DFT results

At the LDA level, monoclinic Y$_3$Pd$_2$Zn$_4$ [C2/m] (remark: doubtful: it includes the strain energy of another functional's geometry) shows a formation energy of -0.62 eV per atom.